First-principles data

* LaAu2In2(100) slab [I4/mmm], 4.4-Å-thick slab: r2SCAN meta-GGA mean density of states in a window of roughly ±0.2 eV centred on E_F 1.086 states/eV per atom
* K2OsBr6(001) slab [C2/m], 5.9-Å-thick slab: vdW-DF-C09 (remark: doubtful: it includes the strain energy of another functional's geometry) surface energy σ 0.20 J/m2